First-principles data

We ran DD-RSH-CAM on Co replacing Ge (CoGe) in alpha-germanium(II) telluride (R3m) and found that its distance from the Co atom to its nearest neighbour, Te (charge 0) is 2.77 Å and its displacement of the Co atom from the lattice site (charge 0) is 0.04 Å.